With HSE06 on r2SCAN geometries, we obtain for cubic SrTiO3 (Pm-3m) with Ce on 6.25% of the Ti sites (1.0×10²¹ cm⁻³) (periodic array of neutral dopants, at the undoped r2SCAN lattice, no spin-orbit coupling) (remark: not checked against measurements; forms that distort the whole host were lower) a mean energy of the Ce f level in the conduction band (above the valence band edge) of 5.09 eV, a bottom of the Ce f level in the conduction band (above the valence band edge) of 4.58 eV, a top of the Ce f level in the conduction band (above the valence band edge) of 5.71 eV, a filling of the Ce f level in the conduction band of 0.0 % and a share on Ce of the Ce f level in the conduction band of 67 %.